KAlTiO<sub>4</sub> in P31c; HSE06; calculated bandgap energy 6.02 eV
Cs<sub>4</sub>ICl<sub>3</sub> in P4/mmm; DD-RSH-CAM with spin-orbit coupling; calculated bandgap energy 6.10 eV
RbSbTe<sub>2</sub> in R-3m; r2SCAN; calculated bandgap energy 0.93 eV
cubic RbCaBr<sub>3</sub>; HSE06; calculated bandgap energy 5.32 eV
LiLaAsH in P-6m2; PBE; calculated bandgap energy 1.28 eV
cesium thorium uranium selenide (Cs₂ThUSe₆) in #225; HSE06; calculated bandgap energy 1.05 eV
solid hydrogen peroxide (H<sub>2</sub>O<sub>2</sub>) in P4<sub>1</sub>2<sub>1</sub>2; HSE06; calculated bandgap energy 7.18 eV
SrCa<sub>2</sub>F<sub>6</sub> in P-3m1; DD-RSH-CAM with spin-orbit coupling; calculated bandgap energy 13.12 eV
Si<sub>9</sub>Sb in P2/m; HSE06; calculated bandgap energy 0.14 eV
Li3TlHg2Te4 in R3m; HSE06; calculated bandgap energy 0.79 eV
CsSrF<sub>3</sub> in Pm-3m; HSE06; calculated bandgap energy 8.39 eV
K<sub>3</sub>AsS<sub>4</sub> in Pnma; DD-r²SCANH with spin-orbit coupling; calculated bandgap energy 4.44 eV
SiB<sub>2</sub>O<sub>5</sub> in P-6; r2SCAN; calculated bandgap energy 6.75 eV
mercury platinum fluoride (HgPtF₄) in #140; HSE06; calculated bandgap energy 1.43 eV
NaAgF<sub>2</sub> in Fd-3m; HSE06; calculated bandgap energy 3.39 eV
HeMnF<sub>3</sub> in I4/mcm; r²SCAN+U; calculated bandgap energy 0.00 eV